Calculated properties

r2SCAN+U+rVV10 gives Co2Sb2O5 in P1 a ρ_calc of 5.23 g/cm^3 and a formation energy with respect to competing phases of 103 meV/atom.
r2SCAN+U gives Ba12Fe14O33 in I-4 a ρ_calc of 4.36 g/cm^3 and a formation energy with respect to competing phases of 42 meV/atom.
DFT-r2SCAN predicts that InV2Ta in Fm-3m has a ρ_calc of 9.80 g/cm^3, a formation energy with respect to competing phases of 1 meV/atom and a cohesive energy per atom of 5.04 eV/atom.
DFT-r2SCAN gives Nb2RuO5 in Imm2 a ρ_calc of 5.17 g/cm^3, a formation energy with respect to competing phases of 378 meV/atom and a cohesive energy per atom of 6.32 eV/atom.